With r2SCAN+D3(BJ), we obtain for COS (No. 160) (under biaxial strain of +2% in the (10-10) plane, other dimensions fixed) a me* of 1.73 m₀. With DFT-PBEsol, we obtain for Ag5Se2Cl (No. 12) (remark: doubtful: it relaxed to a cell whose proportions differ from the given one's by over 8%) a me* of 0.22 m₀. Calculations on Ba3V2O8 (No. 166) (biaxially strained by +2% in the (0001) plane) with DFT-r2SCAN yield a me* of 2.15 m₀. Calculations on BAl3P4 (Amm2) with DFT-HSE06 yield a me* of 0.49 m₀.